Calculated properties

r²SCAN gives RuIrZn6 in Pmm2 (remark: elastically unstable) an elastic tensor component C11 of 269 GPa, an elastic tensor component C12 of 97.4 GPa, an elastic tensor component C13 of 117 GPa, an elastic tensor component C22 of 270 GPa, an elastic tensor component C23 of 98.8 GPa and an elastic tensor component C33 of 222 GPa.